{"formula": "IrPt3", "sg": "Pm-3m", "case": "Ni_Ir center, substitution level 1/8", "xc": "WC", "N(E) within ~0.4 eV of E_F [states/eV per atom]": 1.469}